When tungsten substituting for hafnium near the interface of amorphous HfO2 on amorphous SiO2 (at a depth of 0.3 Å in amorphous HfO2 from interface 2, 7-fold coordinated by O) is calculated with HSE06 (remark: one site in one model; not converged with the cell's size; this method missed its lab check), the (+2/+1) charge transition level above the VBM of amorphous HfO2 is 2.57 eV, the depth of the (+2/+1) defect level below the conduction band edge of amorphous HfO2 is 2.99 eV, the (+2/+1) charge transition level above the VBM of amorphous SiO2 is 3.03 eV, the depth of the (+2/+1) defect level below the conduction band edge of amorphous SiO2 is 4.44 eV, the (+1/0) charge transition level above the VBM of amorphous HfO2 is 3.24 eV and the depth of the (+1/0) defect level below the conduction band edge of amorphous HfO2 is 2.31 eV.